First-principles data

TaFeAs in Pnma, no. 62, vanadium at the Ta position, 1 of 8 replaced
functional: r2SCAN
lattice constant a: 6.230 Å
length of lattice vector b: 3.715 Å
c lattice constant: 7.014 Å
doped-site bond distance d_avg, averaged over the 11 nearest neighbours: 2.740 Å
atomic volume change ΔΩ/Ω_0: -0.986 %

CaAg₃In in I4mm, no. 107
functional: r2SCAN
lattice constant a: 4.184 Å
c lattice constant: 12.94 Å
density: 7.018 g/cm³
avg. NN distance r_NN: 2.843 Å
shortest interatomic distance d_min: 2.730 Å